Computed values

[PBEsol+SOC] Ta2WCo9 (P-3m1): DOS within ~0.4 eV of E_F = 0.962 states/eV per atom
[r2SCAN meta-GGA] RhFe7 (Im-3m), neutral vacant Rh site, 32 atoms/cell: DOS within ~0.4 eV of E_F = 0.631 states/eV per atom, near-E_F spin polarization = -59.06 %, net magnetic moment of the simulation cell (spin only) = 80.25 μ_B, largest atomic spin magnetic moment = 3.038 μ_B
[r2SCAN meta-GGA] AgBC4N4 (P-43m), F at the C position, 1 of 12 replaced: substitution energy = 2.01 eV
[HSE06 hybrid DFT] WO2F2 (Cc), sheet, 2 layers: ionization energy = 10.04 eV
[HISS] UKF6 (R-3): magnetic moment = 0.12 μB/atom
[HSE06 hybrid DFT] Y3Mn3S8 (R-3m), neutral Y vacancy, 28-atom cell (remark: not the ground state): DOS within ~0.4 eV of E_F = 0.199 states/eV per atom, near-E_F spin polarization = 99.95 %, net magnetic moment of the simulation cell (spin only) = 25 μ_B, largest atomic spin magnetic moment = 4.318 μ_B
[r2SCAN+D3(BJ)] A15 Mo3Ge (Pm-3n), W at the Mo position, 8.33% W doping: DOS within ~0.4 eV of E_F = 0.462 states/eV per atom
[AM05] Ni4Hf3Ge2Si2 (Immm): DOS within ~0.4 eV of E_F = 0.376 states/eV per atom